When a single Ir adatom at a B step (with a triangular microfacet) of Re(0001) is calculated with transition-state theory on RPBE with r2SCAN+rVV10's prefactor (remark: the same calculation in r2SCAN+rVV10 missed its lab check on barriers), the per-path rate constant for adatom hopping on the terrace at 25 °C is 220 s⁻¹, the per-path rate constant for adatom hopping on the terrace at 100 °C is 23000 s⁻¹, the per-path rate constant for adatom hopping on the terrace at 250 °C is 4.8e+06 s⁻¹ and the per-path rate constant for adatom hopping on the terrace at 400 °C is 9.2e+07 s⁻¹. When a single Mg adatom at a square-microfacet (A-type) step on the Au(111) surface is calculated with transition-state theory on PBEsol with r2SCAN+rVV10's prefactor (remark: the same calculation in r2SCAN+rVV10 missed its lab check on barriers; the adatom is metastable, as it's lower once it enters or rearranges the surface; only a scale, as the barrier is under 3 kT), the per-path rate constant for adatom hopping on the terrace at 25 °C is 1.2e+11 s⁻¹, the per-path rate constant for adatom hopping on the terrace at 100 °C is 2.1e+11 s⁻¹, the per-path rate constant for adatom hopping on the terrace at 250 °C is 4e+11 s⁻¹ and the per-path rate constant for adatom hopping on the terrace at 400 °C is 5.8e+11 s⁻¹.